Simulation summary

PBE predicts that Ga4In2As3N3 (Cm) has a mean distance from N to its 4 nearest neighbours of 2.104 Å and a mean distance from As to its 4 nearest neighbours of 2.526 Å.